Computed values

* 3C-SiC (F-43m) with S on 6.25% of the Si sites (3.0×10²¹ cm⁻³), periodic array of neutral dopants, at the undoped r2SCAN lattice, site symmetry 3m, no spin-orbit coupling: HSE06 on r²SCAN geometries (remark: not checked against measurements; another form is close in energy, and other methods may prefer it; the conduction band edge is ill-defined) doping-induced energy shift of the fourth-lowest CBM-derived level 2.126 eV, share of the conduction band edge spectral weight carried by its fourth-lowest sublevel 8 %